First-principles data

With HSE, we obtain for substitutional N on the O site complexed with substitutional Ge on the Al site in corundum (aluminium oxide) (charge +1, spin 1/2, about C1 symmetry, nucleus: Al with 5 O at 1.82 to 1.98 Å and 1 N at 2.05 Å, 2.05 Å from the atom with the most spin) (remark: the isotropic part lacks core polarization) a smallest-magnitude principal value of the ²⁷Al hyperfine tensor of 0.61 MHz, a principal ²⁷Al hyperfine coupling of second-largest magnitude of -7.21 MHz and a principal ²⁷Al hyperfine coupling of largest magnitude of -7.32 MHz.